First-principles data

We ran rev-vdW-DF2//r²SCAN+rVV10 on the removal of one surface atom as ZrF4(g) on fluorinated monoclinic ZrO2(001), with 7.5 bridging F per nm², after replacing 3.7 O per nm² by 2 F each (surface unit cell of 1.07 nm²) (remark: not checked against measurements; an upper bound) and found that its lowest-energy removal cost among the sites examined, any ligands taken off the surface is 3.55 eV. We ran RPBE//r²SCAN+rVV10 on the removal of one surface atom as GaBr3(g) on NH2/NH3-terminated GaN(0001) (3:1, one ligand on every top Ga) after NH2-to-Br exchange at 8.6 sites/nm² (surface unit cell of 1.05 nm²) (remark: not checked against measurements; a rebuilt layer, which a real surface needn't reach; an upper bound; the polar slab has an unscreened field) and found that its lowest-energy removal cost among the sites examined, any ligands taken off the surface is 0.00 eV. We ran RPBE//r²SCAN+rVV10 on the removal of one surface atom as InO(g) on O adsorbed on clean InP(110), coverage 4.1 nm⁻² (surface unit cell of 1.47 nm²) (remark: not checked against measurements; a rebuilt layer, which a real surface needn't reach; an upper bound) and found that its lowest-energy removal cost among the sites examined, any ligands taken off the surface is 4.66 eV. We ran RPBE//r²SCAN+rVV10 on the removal of one surface atom as GeF(g) on Ge(100)-(2×1) slab, one OH plus one H per dimer, every OH on the same row side, after F substitution of 1.6 OH per square nanometre (surface unit cell of 1.28 nm²) (remark: not checked against measurements; an upper bound) and found that its lowest-energy removal cost among the sites examined, any ligands taken off the surface is 3.65 eV.